DFT results

[scalar-relativistic PBE0] an isolated pair of neutral Si and Ga atoms, lowest electronic state found, relative to the separate atoms (remark: not checked against measurements): pair interaction energy at an interatomic distance of 0.5 Å = 852.5 eV, pair interaction energy at an interatomic distance of 0.6 Å = 496.4 eV, pair interaction energy at an interatomic distance of 0.7 Å = 283.6 eV, pair interaction energy at an interatomic distance of 0.8 Å = 165.7 eV, pair interaction energy at an interatomic distance of 0.9 Å = 101.4 eV, pair interaction energy at an interatomic distance of 1 Å = 64.92 eV
[scalar-relativistic r²SCAN] isolated neutral W–Hg atom pair, pair energy minus the sum of the isolated-atom energies, lowest state found (remark: not checked against measurements): pair interaction energy at an interatomic distance of 1 Å = 328.0 eV, pair interaction energy at an interatomic distance of 1.1 Å = 206.8 eV
[scalar-relativistic ωB97M-V] Ni–Ni pair (neutral atoms, isolated), pair energy minus the sum of the isolated-atom energies, lowest state found (remark: not checked against measurements): pair interaction energy at an interatomic distance of 1.2 Å = 27.21 eV, pair interaction energy at an interatomic distance of 1.3 Å = 16.16 eV, pair interaction energy at an interatomic distance of 1.4 Å = 9.215 eV, pair interaction energy at an interatomic distance of 1.5 Å = 4.956 eV, pair interaction energy at an interatomic distance of 1.6 Å = 2.283 eV, pair interaction energy at an interatomic distance of 1.8 Å = -0.190 eV
[scalar-relativistic r²SCAN] isolated neutral Ti–Cd atom pair, pair energy minus the sum of the isolated-atom energies, lowest state found (remark: not checked against measurements; r2SCAN's free Ti atom has a configuration that isn't the lowest in CCSD(T)): pair interaction energy at an interatomic distance of 1 Å = 138.2 eV, pair interaction energy at an interatomic distance of 1.1 Å = 91.42 eV, pair interaction energy at an interatomic distance of 1.2 Å = 61.29 eV, pair interaction energy at an interatomic distance of 1.3 Å = 41.54 eV, pair interaction energy at an interatomic distance of 1.4 Å = 28.45 eV, pair interaction energy at an interatomic distance of 1.5 Å = 19.45 eV
[scalar-relativistic PBE0] isolated neutral Fe–Ge atom pair, pair energy minus the sum of the isolated-atom energies, lowest state found (remark: not checked against measurements): pair interaction energy at an interatomic distance of 1.2 Å = 37.58 eV, pair interaction energy at an interatomic distance of 1.3 Å = 22.97 eV, pair interaction energy at an interatomic distance of 1.4 Å = 13.84 eV, pair interaction energy at an interatomic distance of 1.5 Å = 8.085 eV, pair interaction energy at an interatomic distance of 1.6 Å = 4.429 eV, pair interaction energy at an interatomic distance of 1.8 Å = 0.114 eV
[scalar-relativistic ωB97M-V] isolated neutral K–Co atom pair, pair energy minus the sum of the isolated-atom energies, lowest state found (remark: not checked against measurements): pair interaction energy at an interatomic distance of 1.1 Å = 40.13 eV, pair interaction energy at an interatomic distance of 1.2 Å = 25.64 eV, pair interaction energy at an interatomic distance of 1.3 Å = 16.36 eV, pair interaction energy at an interatomic distance of 1.4 Å = 10.56 eV, pair interaction energy at an interatomic distance of 1.5 Å = 7.044 eV, pair interaction energy at an interatomic distance of 1.6 Å = 4.606 eV
[scalar-relativistic Hartree-Fock] isolated neutral Y–Cs atom pair, pair energy minus the sum of the isolated-atom energies, lowest state found (remark: not checked against measurements): pair interaction energy at an interatomic distance of 1.4 Å = 73.16 eV, pair interaction energy at an interatomic distance of 1.5 Å = 53.05 eV, pair interaction energy at an interatomic distance of 1.6 Å = 38.80 eV, pair interaction energy at an interatomic distance of 1.8 Å = 21.09 eV, pair interaction energy at an interatomic distance of 2 Å = 11.62 eV, pair interaction energy at an interatomic distance of 2.2 Å = 6.529 eV
[scalar-relativistic MP2] an isolated pair of neutral Be and Se atoms, lowest electronic state found, relative to the separate atoms (remark: not checked against measurements): pair interaction energy at an interatomic distance of 0.35 Å = 813.0 eV, pair interaction energy at an interatomic distance of 0.4 Å = 594.0 eV, pair interaction energy at an interatomic distance of 0.45 Å = 434.9 eV, pair interaction energy at an interatomic distance of 0.5 Å = 319.8 eV, pair interaction energy at an interatomic distance of 0.6 Å = 179.5 eV, pair interaction energy at an interatomic distance of 0.7 Å = 107.2 eV